Simulation summary

Calculations on an O atom (bonded to 2 In, 1 Ga and 1 Zn at 1.86 to 2.35 Å) in amorphous InGaZnO4 (cooled at 270 K/ps) (defect-free, quenched sample 3) with LAK on r2SCAN geometries (remark: such values missed their lab check; a learned potential made the glass) yield an electric quadrupole coupling constant C_Q of the O-17 nucleus of -1.82 MHz.